Simulation summary

formula, system, method, remark, result
TaCl5 adsorbed on the bare (110) facet of Mo, "coverage 0.89 per nm², intact", vdW-DF2, "the same calculation in r2SCAN+rVV10 missed its lab check; at best metastable, as a reacted form is lower in r2SCAN+rVV10", E_ad (negative values indicate attraction to the surface) -2.67 eV
conversion of surface-bound RhCl(CO)2 and BH2 into surface-bound Rh(CO)2 and BH2Cl on Rh(111), -, harmonic transition-state theory on r2SCAN+rVV10//rev-vdW-DF2, the same calculation in rev-vdW-DF2 missed its lab check on barriers; the slab's lower magnetic state isn't used, "log10 of the forward rate constant in s⁻¹ at 200 °C, per site at unit coverages 4.9; log10 of the forward rate constant in s⁻¹ at 300 °C, per site at unit coverages 6.2; log10 of the forward rate constant in s⁻¹ at 400 °C, per site at unit coverages 7.1; lg(k_rev/s⁻¹) at 300 °C, site-normalised, unit coverages 7.9"